DFT results

compound; symmetry; system; functional; remark; result
intermetallic NiBi2; C2/m, No. 12; at p = 1.5 GPa; r2SCAN+rVV10; -; average volume per atom 22.8 Å^3/atom
ZnPbSeTe; R3m, No. 160; -; DFT (r2SCAN); -; heat of formation -0.50 eV per atom
Pb2SbAsO4I2; Amm2, No. 38; -; GW (G0W0@HSE06); -; theoretical bandgap energy 3.01 eV
D022 Al3Ta; -; -; PET-OMAD-S (machine-learned potential); without LO-TO splitting; highest-frequency Γ mode without LO–TO splitting 339 1/cm
In2BaCl2Br2; C2/m; on the lattice of In2PbCl2Br2; SCAN+rVV10; -; theoretical smallest direct gap 2.807 eV
intermetallic Sc6CuAuIn4; I4/mmm, No. 139; -; PET-OMat-S (machine-learned potential); -; incompressibility 72 GPa
Ga2CdO4 spinel; -; -; DFT (r2SCAN); without LO-TO splitting; highest-frequency Γ mode without LO–TO splitting 720 1/cm
Sc2Se3 (scandium selenide); P-3m1, No. 164; -; PET-MAD-S 1.6+D3(BJ) (machine-learned potential); without LO-TO splitting; highest-frequency Γ mode without LO–TO splitting 303 1/cm
NaLiSO4; I-4, No. 82; -; TM; -; heat of formation -1.90 eV per atom
CdSnAsSb; R3m; -; DFT (r2SCAN); -; density of electronic states g(E) within roughly 0.2 eV on either side of the Fermi level 0.038 states/eV per atom
In4GeO8; C2/m, No. 12; -; DFT (r2SCAN); -; heat of formation -1.71 eV per atom
intermetallic NbAl5; Cm, No. 8; -; SevenNet-l3i5 (machine-learned potential); -; lowest zone-centre optic mode frequency (negative when imaginary) 112.4 1/cm
AlZnPSe; R3m, No. 160; biaxial ε_∥ = +1.6%, (0001) plane; hybrid DFT (HSE06); -; theoretical smallest direct gap 2.950 eV
LiTl2GaF6 (lithium thallium gallium fluoride); P-3m1, No. 164; -; DFT (r2SCAN); -; theoretical smallest direct gap 5.322 eV
SnSi3CGe3; R3m, No. 160; -; HSE12s+SOC; -; theoretical bandgap energy 0.00 eV
GaTaO4 (gallium tantalum oxide); Cmmm, No. 65; -; DFT (LDA); -; incompressibility 229 GPa